First-principles data

- GeSc2Se2Te2 (No. 119), +1.6% biaxial strain in the (001) plane, other dimensions held: PBEsol E_strain 5.871 meV per atom, ⟨σ_∥⟩ (tension positive) 2.422 GPa
- ordered Hf0.5Ti0.5O2 (No. 14), +6.75% shear strain between [001] and [010]: SevenNet-l3i5+D3(BJ) (machine-learned potential) E_strain 29.11 meV per atom, τ 11.93 GPa
- VWTa3C5 (No. 44), +2% biaxial strain in the (001) plane: MACE-MPA-0 (machine-learned potential) E_strain 15.90 meV per atom, ⟨σ_∥⟩ (tension positive) 11.62 GPa
- Nb4Zr2C3N3 (No. 156), +2.4% biaxial strain in the (10-10) plane: SevenNet-0 (machine-learned potential) E_strain 15.93 meV per atom, ⟨σ_∥⟩ (tension positive) 8.967 GPa